Simulation summary

LDA+U run on BaMnF4 (space group Cmc21), (010) surface, 22.6 Å film (remark: not the ground state) finished: largest local magnetic moment (spin contribution) = 4.656 μB